Task: estimate the the study of doping limits (r2SCAN, against HSE06's band edges) result for KSnI3 (space group Pnma).
Answer: p-type pinning energy relative to the VBM -0.59 eV and n-type doping limit below the CBM 1.04 eV